First-principles data

hybrid DFT (HSE06) gives Mo2IrNi (Pmm2) a near-Fermi-level density of states (DOS, window half-width ≈ 0.2 eV) of 0.552 states/eV per atom, a ⟨v_F⟩ of 5.146 10⁵ m/s, a modulus of rigidity (Hill average) of 138.3 GPa, an E_Hill of 360.9 GPa, a Hill-averaged Poisson ratio of 0.305 and an aggregate compressional wave velocity V_P of 6.065 km/s.

DFT (PBEsol) gives RuPd2NiGe2 (P-4m2) a near-Fermi-level density of states (DOS, window half-width ≈ 0.2 eV) of 0.781 states/eV per atom, a modulus of rigidity (Hill average) of 43.68 GPa, an E_Hill of 121.6 GPa, an elastic stiffness c11 of 209.9 GPa, an elastic stiffness c12 of 167.6 GPa and an elastic stiffness c13 of 162.1 GPa.

AM05 predicts that Ta2V4CN2 (C2) has a near-Fermi-level density of states (DOS, window half-width ≈ 0.2 eV) of 0.473 states/eV per atom.

LDA (VWN) predicts that TaGe2 (Fddd) has a near-Fermi-level density of states (DOS, window half-width ≈ 0.2 eV) of 0.340 states/eV per atom.

DFT (r2SCAN) gives TaRhCu2 (I4/mmm) a near-Fermi-level density of states (DOS, window half-width ≈ 0.2 eV) of 0.570 states/eV per atom, a ⟨v_F⟩ of 3.922 10⁵ m/s, an unscreened plasma energy averaged over polarisation directions of 5.015 eV, an intraband plasma energy for polarisation parallel to the basal plane of 5.715 eV, a free-carrier plasma energy in the c direction of 3.186 eV and a direction-averaged resistivity scaling figure of merit (ρ_0λ) of 10.35 10⁻¹⁶ Ω m².

r2SCAN+SOC gives SrLa2Al2 (Cmmm) a near-Fermi-level density of states (DOS, window half-width ≈ 0.2 eV) of 1.108 states/eV per atom.

DFT (LDA) gives Cr2Tl (I4/mmm) a near-Fermi-level density of states (DOS, window half-width ≈ 0.2 eV) of 0.916 states/eV per atom and a ⟨v_F⟩ of 3.087 10⁵ m/s.

DFT (PBEsol) gives SrIrSi (P4/nmm) a near-Fermi-level density of states (DOS, window half-width ≈ 0.2 eV) of 0.527 states/eV per atom, a modulus of rigidity (Hill average) of 38.18 GPa, an E_Hill of 88.50 GPa, an elastic stiffness c11 of 174.3 GPa, an elastic stiffness c12 of 57.46 GPa and an elastic stiffness c13 of 19.68 GPa.

hybrid DFT (HSE06) predicts that TiCuCoAl (F-43m) (remark: doubtful: a missing or small moment may come from starting with too little spin, or none) has a near-Fermi-level density of states (DOS, window half-width ≈ 0.2 eV) of 0.691 states/eV per atom, a ⟨v_F⟩ of 3.282 10⁵ m/s, a modulus of rigidity (Hill average) of 62.95 GPa, an E_Hill of 168.3 GPa, an elastic stiffness c11 of 214.0 GPa and an elastic stiffness c12 of 151.6 GPa.

vdW-DF-C09 gives WMo2 (P4/mmm) a near-Fermi-level density of states (DOS, window half-width ≈ 0.2 eV) of 0.542 states/eV per atom.

r2SCAN+SOC predicts that TiRh5 (Cmmm) has a near-Fermi-level density of states (DOS, window half-width ≈ 0.2 eV) of 1.021 states/eV per atom.

DFT (LDA) gives Co2Si (Fm-3m) (-1% biaxial strain in the (001) plane) a near-Fermi-level density of states (DOS, window half-width ≈ 0.2 eV) of 1.463 states/eV per atom, a ⟨v_F⟩ of 2.985 10⁵ m/s, a DOS spin polarization near E_F of -20.94 %, a maximum local spin moment of 0.168 μB, an energy difference ΔE with respect to the unstrained lattice of 2.258 meV atom⁻¹ and a mean biaxial stress (tension positive) of -3.130 GPa.